Simulation summary

crystal	space group	method	remark	alloy formation energy referenced to the P63/mmc phases of lithium and zinc [meV/atom]
LiZn	Pmma, no. 51	PBEsol	doubtful: the cell and its end members may not have kept one structure	-152.8